Calculated properties

* H-covered InN(000-1), reaction SiH2(g) + H* → SiH3* (insertion in a surface bond) at a surface N atom, H on three top atoms in four, 1.30 nm² cell: HSE06-D3(BJ)//r²SCAN+rVV10 (remark: not checked against measurements; a higher saddle may lie on the way; a lower path may exist) activation barrier (from the adsorbed state) 3.68 eV, reverse barrier 3.25 eV
* reaction Ir(C2H4)2(acac)* → Ir(CH3C(O)CC(CH3)O)(C2H4)2* + H* on Ir(211) precovered with 7.7 CO per nm², 1.82 nm² cell, acac: acetylacetonate: rev-vdW-DF2 C-H distance in the transition state (breaking bond) 1.51 Å, magnitude of the transition state's imaginary frequency (rigid slab) 626 cm-1, net Bader charge on the adsorbate in the transition state 0.31 e, zero-point correction to the forward barrier -0.21 eV
* Ru(acac)2(CO)2 adsorbed on Ru(0001) precovered with 5.0 O per nm², 1.59 nm² cell, acac: acetylacetonate: rev-vdW-DF2 longest C-O bond length within the adsorbate 1.35 Å, C-H bond length within the adsorbate 1.16 Å, longest Ru-C bond length within the adsorbate 2.09 Å
* H elimination from cyclo[C(CH3)(SiH)CHCHCHCH]* to cyclo[C(CH3)(Si)CHCHCHCH]* + H* on HfSi(210) with Si termination (axes b < c < a): r²SCAN+rVV10//rev-vdW-DF2 (remark: not checked against measurements) reaction energy (each species adsorbed separately) 0.31 eV
* diamond cubic Si, sulfur-vacancy complex, lowest-energy structure taken separately for each charge: HSE06 hybrid DFT relaxation volume (charge -1, Fermi level at the valence band top) -19.1 Å³, relaxation volume (charge -1, Fermi level at the conduction band bottom) -16.3 Å³, slope of the formation energy with tensile biaxial strain in the (001) plane (charge -1, Fermi level at the valence band top, minimum over orientations) 119 meV/%, slope of the formation energy with tensile biaxial strain in the (001) plane (charge -1, Fermi level at the valence band top, maximum over orientations) 204 meV/%, slope of the formation energy with tensile strain under uniaxial stress along [110] (charge -1, Fermi level at the valence band top, minimum over orientations) 19 meV/%, slope of the formation energy with tensile strain under uniaxial stress along [110] (charge -1, Fermi level at the valence band top, maximum over orientations) 172 meV/%
* a perfect crystal of CsCl-type IrAl, pulled normal to (112) at 0 K with the lateral lattice held and no shear, in its smallest cell, which allows no slip: r2SCAN meta-GGA (remark: not checked against measurements) ideal tensile strength (the highest normal stress) 35.1 GPa
* TiAl3 (I4/mmm, #139), chromium diffusing by the vacancy mechanism, begun from Cr on an Al site and an Al vacancy, lowest pair configuration with Cr relocated to an Ti site: r2SCAN meta-GGA (remark: this method missed its lab check; an upper bound) activation energy of diffusion at a fixed vacancy concentration 0.84 eV
* Mg:Hf0.25Zr0.75O2 in the antipolar Pbca phase, 3.12 cation% Mg, with compensating V_O on 1.56% of O sites, stress-free, Zr24Hf7MgO63 SQS supercell, one configuration: DFT (PBEsol) (remark: not checked against measurements) shortest edge of the pseudocubic cell 5.013 Å, middle edge of the pseudocubic cell 5.077 Å, longest edge of the pseudocubic cell 5.233 Å
* rock-salt MgO, complex formed by nitrogen at the oxygen position and lithium at the magnesium position, charge 0, spin 1, about C2v symmetry, nucleus: O with 6 Mg at 2.09 to 2.13 Å, 2.96 Å from the atom with the most spin, mean of 4 alike: HSE06 hybrid DFT principal ¹⁷O hyperfine value (smallest in size) 0.48 MHz, principal ¹⁷O hyperfine value (middle in size) 0.51 MHz, principal ¹⁷O hyperfine value (largest in size) -7.96 MHz, core-polarization part of the isotropic ¹⁷O hyperfine coupling 2.11 MHz
* bulk GaP (F-43m) in which Si substitutes for 6.25% of the P (N_Si = 1.5×10²¹ cm⁻³), periodic neutral impurities, r2SCAN lattice of the undoped host, spin-orbit coupling neglected: HSE06 on r²SCAN geometries (remark: this method missed its lab check; the mass is rough, as the band is strongly mixed) optical effective mass of the holes 0.460 m_e, unscreened plasma energy 2.15 eV
* HfZrO4 (Pc), Al on Hf's site next to interstitial H, polar orthorhombic phase, Hf and Zr in alternate (001) planes, charge -1, spin 1/2, about C1 symmetry: DD-PBE0 on HSE06 geometries (remark: this charge is never the stable one) net spin on all the Al atoms 0.00 electrons, net spin on all the H atoms 0.00 electrons, net spin on all the Hf atoms 0.11 electrons, net spin on all the O atoms 0.29 electrons, net spin on all the Zr atoms 0.59 electrons
* clean AlN(10-10) surface with an adsorbed Nb_3 cluster, best structure from the search, no reaction with the substrate: DFT (PBEsol) (remark: the same calculation in r2SCAN+rVV10 missed its lab check; the flat form isn't level) binding energy per atom against isolated adatoms (positive if bound) 1.38 eV, energy to detach one atom as an isolated adatom 2.71 eV, energy per atom relative to the bulk metal 1.94 eV
* breaking of the Ge–O bond of cluster Ge(GeH3)(OH)2–OGeH3 (model of the native oxide on germanium) by H3PO4 in water, 3 added explicit waters, c(etchant) = 1 mol/L, along the associative path: ωB97M-V/SMD//B3LYP-D4 (remark: this method missed its lab check; no saddle was found, so a constrained structure stands in for it) Gibbs energy of the second transition state relative to the separated reactants (Ge-O breaks, 25 °C) 27.3 kJ/mol
* C (Fd-3m, #227), substitutional fluorine dopant, charge -1, C3v symmetry, atom: the defect's F, with 1 C as neighbours: r2SCAN meta-GGA single-atom (Einstein) wavenumber (stiffest axis, with all other atoms held) 821 cm-1, single-atom (Einstein) wavenumber (middle axis, with all other atoms held) 384 cm-1, single-atom (Einstein) wavenumber (softest axis, with all other atoms held) 374 cm-1
* monoclinic ZrO2, nitrogen at the oxygen position, O site with Zr coordination number 3 and average bond distance 2.09 Å, supercell moment 1 μB for charge +2, 0 μB for charge +1, metastable atomic arrangement for charge +2: DD-r²SCAN (remark: one charge is never the lowest (negative U); such values missed their lab check) vertical emission energy if radiative (electron capture at charge +2) 2.57 eV, vertical photoionization energy (electron release from charge +1) 5.27 eV
* a-In–Ga–Zn–O with cation ratio In:Ga:Zn = 5:1:6, Zn atom (bonded to 4 O at 1.90 to 2.19 Å), quenched structure 5, no defects: LAK on r²SCAN geometries (remark: such values missed their lab check; a learned potential made the glass; the sign means little, as η is near 1) quadrupole coupling C_Q of ⁶⁷Zn 26.5 MHz
* exchange reaction In(CH3)3(g) + GeH4(g) → InH(CH3)2(g) + GeH3CH3(g): ωB97X-D3(BJ) In-H distance (new bond in the first product) 1.74 Å, In-H Mayer bond order (new bond in the first product) 0.93, Hirshfeld charge on the In in the first product 0.55 e, Ge-C distance (new bond in the second product) 1.95 Å, Ge-C Mayer bond order (new bond in the second product) 1.06, Hirshfeld charge on the Ge in the second product 0.28 e
* the reaction W(CH3)6* → W(CH3)5* + CH3* on Si-terminated tetragonal WSi2(112) precovered with 14.5 Si per nm², 1.24 nm² cell: optB88-vdW//rev-vdW-DF2 (remark: the same calculation in rev-vdW-DF2 missed its lab check on clean surfaces' barriers; the search may have missed a lower arrangement of the layer) energy of the transition state relative to the gas-phase reactant -0.08 eV
* heavily doped BAs (F-43m) with 1.56% substitution of B by Zn ([Zn] = 5.7×10²⁰ cm⁻³), periodic dopants in the neutral charge state, lattice vectors of the r2SCAN-relaxed undoped host: r2SCAN meta-GGA (remark: not checked against measurements) mean linear lattice strain if the cell were freed 0.271 %, linear lattice strain per dopant density 4.75 Å³, calculated change in the band gap from the dopants' lattice strain alone 0.009 eV
* (101) surface of α-cristobalite SiO2 with 4.9 Q³ silanols/nm², band of the rock of CH3 bonded to N (the 2nd highest in wavenumber of 3 such; 3 modes per cell) at the reacting site after the step La-O-H* + Hf(NMe2)4 → La-O-Hf(NMe2)3* + HNMe2 (earlier: LaCp3 binds at O-H and loses Cp as CpH, then H2O replaces the grafted group's Cp with OH, releasing CpH (twice)), 1.6 nm² supercell: DFT (PBEsol) (remark: not checked against measurements; another conformer than in r2SCAN+rVV10; other bonds also changed, which the equation doesn't show; the product may have lower forms) infrared intensity (per cell, field normal to the surface) 1.6 km/mol
* Zn2SnO4 (P4122) with Ta on 6.25% of the Zn sites (1.5×10²¹ cm⁻³), periodic array of neutral dopants, site beside 6 O, at the undoped r2SCAN lattice, site symmetry 1, no spin-orbit coupling: LAK on r²SCAN geometries (remark: not checked against measurements; its carriers are neither clearly free nor bound) shift on doping of the fourth-lowest level into which the valence band edge splits (majority spin) -0.007 eV, spectral weight of the fourth-lowest level into which the valence band edge splits (majority spin) 36 %
* Ga2O3 in the amorphous phase, O atom (bonded to 3 Ga; 2.69 Å from the defect) at an O vacancy holding two H (charge 0; as two H on metals; the missing O was bonded to 3 Ga; nearest metals Ga at 1.8 Å, Ga at 1.9 Å, Ga at 2.0 Å, Ga at 2.8 Å and Ga at 3.2 Å): r2SCAN meta-GGA (remark: such values missed their lab check; a learned potential made the glass) quadrupole coupling C_Q of ¹⁷O 6.31 MHz, field-gradient asymmetry η 0.37
* GeS2 glass, reaction Ge-S + NH3 → Ge-NH2 + H-S of one molecule with one Ge-S bond, a single typical 2.21 Å bond between the attacked Ge (bound to 4 S) and the leaving S (bound to 2 Ge, bond angle 99°): transition-state theory on r²SCAN+rVV10 (remark: not checked against measurements; a learned potential made the glass; may be several orders of magnitude too high; no tunnelling or back reaction) log10 of the rate constant in s⁻¹ (once the molecule is beside the bond, 25 °C) -13.5, log10 of the rate per bond in s⁻¹ (in equilibrium with the gas at 1 bar, 25 °C) -13.5
* oxygen vacancy with incorporated hydrogen near the interface between amorphous La2O3 and the amorphous SiO2 beneath it, a-La2O3 side of interface 1, d = 1.8 Å: r2SCAN meta-GGA (remark: one site in one model; a lower electronic state wasn't relaxed; not checked against measurements) binding energy (positive if bound) relative to interstitial H 5.5 Å into the amorphous La2O3 (Fermi level at the CBM of amorphous La2O3) 0.22 eV
* decomposition of N2* to 2 N* on Si-terminated Mo5Si3(110): harmonic transition-state theory on RPBE//rev-vdW-DF2 log10 of the forward rate constant in s⁻¹ (200 °C) -4.8, log10 of the forward rate constant in s⁻¹ (300 °C) -1.9, log10 of the forward rate constant in s⁻¹ (400 °C) 0.2, log10 of the backward rate constant in s⁻¹ (300 °C, per site at unit coverages) -9.9, log10 of the reaction probability per collision from the gas (300 °C) -17.4
* F2 adsorbed on bare bixbyite In2O3(111), coverage 0.56 per nm², intact: r²SCAN+rVV10 (remark: at best metastable, as a reacted form is lower in r2SCAN+rVV10) net Bader charge on the adsorbate -0.31 e, vacuum level shift on adsorption 0.36 eV
* the gas-phase protolysis Cu(iPr-amd) + HN(CH3)2 → Cu(N(CH3)2) + HiPr-amd, HiPr-amd: N,N'-diisopropylacetamidine, iPr-amd: N,N'-diisopropylacetamidinate: transition-state theory with Eckart tunneling on PW6B95-D3(BJ)//ωB97X-D3(BJ) (remark: the same calculation in ωB97M-V missed its lab check on rates; in ωB97M-V at 300 °C it's limited by the products' separation, so only an upper bound; overstated, as the saddle lies below the reactants; the pair may be trapped as a complex) log10 of the rate constant in cm³ molecule⁻¹ s⁻¹ (100 °C, high-pressure limit) -19.7, log10 of the rate constant in cm³ molecule⁻¹ s⁻¹ (200 °C, high-pressure limit) -17.3, log10 of the rate constant in cm³ molecule⁻¹ s⁻¹ (300 °C, high-pressure limit) -15.7, log10 of the rate constant in cm³ molecule⁻¹ s⁻¹ (400 °C, high-pressure limit) -14.5
* amorphous GeO2, reaction Ge-O + HCl → Ge-Cl + H-O of one molecule with one Ge-O bond, at one 1.75 Å bond picked for a low transition state, with the attacked Ge bonded to 4 O, and the leaving O to 2 Ge at an angle of 119° to the bond: r²SCAN+rVV10 (remark: this method missed its lab check on reaction energies; a learned potential made the glass) reaction energy (from the free gas and the empty glass, negative if favourable) -0.45 eV
* short-circuited Rh(111)/Hf0.5Zr0.5O2(111)/Rh(111) capacitor with the film in the ferroelectric Pca2_1 phase, 6 cation planes thick, ordered alloy, fcc Rh strained to fit the film, abrupt single-domain model, polarization counted from cubic fluorite, with 1/2 O added and 1/2 H added for each outermost cation at its top interface: r²SCAN+rVV10 (remark: not checked against measurements) difference between the polarities in the two interfaces' mean electron barrier (polarized up minus down) 0.10 eV, energy difference between the polarities (polarized up minus down) -0.34 J/m², voltage on the top electrode that makes both polarities equally stable (to first order) 0.50 V
* RhCl(CO)2* on C2H5-precovered Rh(111), 5.0 C2H5 nm⁻², 1.01 nm² surface supercell: rev-vdW-DF2 (remark: the layer rearranges into a higher form than its reference, and a lower one may exist) shortest bond from adsorbate Rh to surface Rh 2.60 Å, shortest bond from adsorbate C to surface Rh 1.97 Å, shortest bond from adsorbate Cl to surface Rh 2.46 Å, longest Rh-C bond length within the adsorbate 1.97 Å, longest C-O bond length within the adsorbate 1.19 Å, Rh-Cl bond length within the adsorbate 2.56 Å
* zinc-blende GaP (F-43m), vacancy of P, net spin 1 μB at charge 0 and 0 μB at charge -1: DD-r²SCAN (remark: one charge is never the lowest (negative U); one vibration describes it poorly; from an extrapolated curve; such barriers missed their lab check, and real ones can be far lower) classical capture barrier from the configuration-coordinate curves (hole capture at charge -1) 0.68 eV
* clean Ge(001)-(2×1) under −3.0% biaxial strain, neutral Al atom on Ge's site, surface cell area 1.20 nm²: rev-vdW-DF2//r²SCAN+rVV10 (remark: r2SCAN+rVV10 missed its lab check) segregation energy from the ninth atomic layer to the sixth atomic layer (negative if favourable) 0.00 eV